compound  theory  remark  result
single Cu adatom at an Ge-substituted B-type step of Cu(111), with every second edge atom replaced by Ge  transition-state theory on RPBE with r2SCAN+rVV10's prefactor  the same calculation in r2SCAN+rVV10 missed its lab check on barriers; the added element's arrangement is assumed; only a scale, as the barrier is under 3 kT  intralayer hop rate per path on the terrace, 250 °C 2.2e+11 s⁻¹; intralayer hop rate per path on the terrace, 400 °C 3.7e+11 s⁻¹
single Rh adatom at an A-type step on Rh(111) with Sn in every other edge site  transition-state theory on RPBE with PBEsol's prefactor  the same calculation in r2SCAN+rVV10 missed its lab check on barriers; the added element's arrangement is assumed; only a scale, as the barrier is under 3 kT  intralayer hop rate per path on the terrace, 250 °C 1.2e+11 s⁻¹; intralayer hop rate per path on the terrace, 400 °C 2.2e+11 s⁻¹
single adsorbed Ru atom at a B step on Ru(0001) with a triangular microfacet and an ordered Co in every third edge site  transition-state theory on PBEsol  the same calculation in r2SCAN+rVV10 missed its lab check on barriers; functionals disagree on its spin; the added element's arrangement is assumed  intralayer hop rate per path on the terrace, 25 °C 12 s⁻¹; intralayer hop rate per path on the terrace, 100 °C 2500 s⁻¹; intralayer hop rate per path on the terrace, 250 °C 1e+06 s⁻¹; intralayer hop rate per path on the terrace, 400 °C 2.9e+07 s⁻¹
single Ir adatom at an A-type step on Ir(111) with Ru in every other edge site  transition-state theory on PBEsol  the same calculation in r2SCAN+rVV10 missed its lab check on barriers; the added element's arrangement is assumed  intralayer hop rate per path on the terrace, 25 °C 1800 s⁻¹; intralayer hop rate per path on the terrace, 100 °C 130000 s⁻¹; intralayer hop rate per path on the terrace, 250 °C 1.6e+07 s⁻¹; intralayer hop rate per path on the terrace, 400 °C 2.4e+08 s⁻¹